Computed values

| Compound | Symmetry | Case | Theory | Remark | Result |
|---|---|---|---|---|---|
| orthorhombic lead titanium tin oxide Pb2TiSnO6 | Pmm2, no. 25 | - | DFT-r2SCAN | - | hole mass (harmonic mean over directions) 0.595 m_e |
| tetragonal SiGe5N8 | I-4, no. 82 | - | LAK | doubtful | hole mass (harmonic mean over directions) 1.511 m_e |
| rhombohedral indium gallium zinc oxide InGaZnO4 | R3m, no. 160 | ε_[0001] = -3%, uniaxial | DFT-PBEsol | doubtful | hole mass (harmonic mean over directions) 1.049 m_e |
| orthorhombic lithium aluminum bromide LiAlBr4 | Cmmm, no. 65 | - | LDA (VWN) | - | hole mass (harmonic mean over directions) 1.035 m_e |
| trigonal Ga6PAs5 | P3m1, no. 156 | - | DFT-PBEsol | - | hole mass (harmonic mean over directions) 0.092 m_e; shear modulus (Hill average) 44.91 GPa; Young's modulus (Hill average) 111.6 GPa; elastic constant C11 139.7 GPa; elastic constant C12 42.74 GPa |
| trigonal ScGe2SbTe5 | P3m1, no. 156 | - | DFT (LDA) | - | hole mass (harmonic mean over directions) 0.169 m_e |
| Mg4S3Te | Pm | +2.25% uniaxial strain along [010] | DFT-PBEsol | doubtful | hole mass (harmonic mean over directions) 0.739 m_e |
| orthorhombic scandium tantalum oxide ScTaO4 | Pmn2_1, no. 31 | - | DFT (LDA) | doubtful | hole mass (harmonic mean over directions) 3.944 m_e |
| orthorhombic Mo2SSe3 | Imm2, no. 44 | biaxial ε∥ = -1%, (010) plane | GFN1-xTB (tight binding) | doubtful: it relaxed to a cell whose proportions differ from the given one's by over 8% | hole mass (harmonic mean over directions) 1.394 m_e; energy relative to the unstrained cell 2.013 meV/atom; mean in-plane stress, positive in tension -1.666 GPa |
| monoclinic Cd6TeS3Se2 | Cm, no. 8 | biaxial ε∥ = +1%, (001) plane | r²SCAN+D4 | doubtful | hole mass (harmonic mean over directions) 0.369 m_e |
| trigonal GeSi5 | P3m1, no. 156 | - | DFT (LDA) | - | hole mass (harmonic mean over directions) 0.190 m_e |
| K2Hg3Ge2Te8 | C2 | - | DFT-PBE | - | hole mass (harmonic mean over directions) 0.800 m_e |
| SnS | - | sheet, on the lattice of SnSe | DFT-PBE | doubtful: a control may not isolate what it is meant to, or may not be quite as described | hole mass (harmonic mean over directions) 1.404 m_e |
| alpha-Sr3P2O8 | - | [11-20] axis strained by +2%, remaining dimensions unchanged | DFT-r2SCAN | - | hole mass (harmonic mean over directions) 2.166 m_e; energy relative to the unstrained cell 2.042 meV/atom; uniaxial stress, positive in tension 2.895 GPa |
| Zn4TeSSe2 | P3m1 | -2% biaxial strain in the (0001) plane | DFT (LDA) | doubtful: the gap is so narrow that the bands may be inverted | hole mass (harmonic mean over directions) 0.245 m_e |
| orthorhombic ZnSiN2 | Pna2_1, no. 33 | - | mBJ | doubtful | hole mass (harmonic mean over directions) 1.443 m_e |